DFT results

r2SCAN predicts that a neutral silicon-on-ruthenium antisite in strontium ruthenium silicide (SrRuSi₃) (I4mm) (supercell size: 25 atoms) has an average nearest-neighbor outward relaxation at the defect site of 0.154 Å and a maximum displacement of a host atom from its unrelaxed position of 0.163 Å.

r2SCAN+D3(BJ)-ATM gives scandium indium aluminum nitride (Sc₂In₃AlN₆) (Pmm2) a calculated max. energy gap near EF of 1.452 eV and a calculated E_LUMO − E_HOMO of 1.452 eV.

HSE06 gives the (11-20) facet of intermetallic Ru₂CoAl₃ (P-3m1) (10.4 Å thin film) (remark: doubtful: it includes the strain energy of another functional's geometry) a specific surface energy of 1.97 J/m^2.

SevenNet-0 (machine-learned potential) predicts that Bi₂S₂Se (Immm) has a mean atomic volume of 30.6 Å^3/atom.

LDA predicts that barium gallium bismuth antimonide (Ba₆GaBiSb) (P-6) (remark: doubtful: it includes the strain energy of another functional's geometry) has an E_f of -0.73 eV per atom.

PBEsol predicts that a neutral tantalum-site vacancy in intermetallic HfTaAl₄ (F-43m) (24-atom simulation cell, with respect to the elemental phases) has a ΔEf of 2.56 eV.

r2SCAN+D3(BJ) gives a neutral sulfur-site vacancy (site 2 of 4) in a sheet of hafnium platinum sulfide (Hf₃PtS₈) (36-atom simulation cell, with respect to the elemental phases) a ΔEf of 3.06 eV.

HSE06 predicts that a neutral copper interstitial defect in Ge₁₁Si (P-4m2) (supercell size: 24 atoms) has a calculated E_LUMO − E_HOMO of 0.000 eV.